With GGA-PBE, we obtain for Y2Au2SnGe in P3m1 (2 + 2 superlattice) a volume of 22.6 Å3/atom. With MACE-MPA-0+D3(BJ) (machine-learned potential), we obtain for ZnCdSe2 in P3m1 a ΔEf of -0.61 eV atom⁻¹. Calculations on CuAu-ordered In₀.₅Ga₀.₅Sb in P4̄m2 ((1,1) superlattice) with optB86b-vdW (remark: doubtful) yield an elastic Debye temperature θD of 206.7 K. With GGA-PBEsol, we obtain for Bi4O4TeS in P4/nmm (2 + 2 superlattice) a mean density of states in a window of roughly ±0.4 eV centred on EF of 0.055 states/eV per atom. With GGA-PBE, we obtain for CsSnClI2 in Pmmm (remark: doubtful: it includes the strain energy of another functional's geometry) a ΔEf of -1.17 eV atom⁻¹. Calculations on monoclinic PtRuNi₂Ge₄ in Pm with revPBE yield a mean density of states in a window of roughly ±0.4 eV centred on EF of 0.438 states/eV per atom. With GGA-PBE, we obtain for BaCaZrNbO6 in Amm2 (2 + 2 superlattice) a volume of 14.2 Å3/atom. With PET-MAD-S 1.6 (machine-learned potential), we obtain for orthorhombic TaV in Cmmm ((3,3) superlattice) a volume of 15.9 Å3/atom.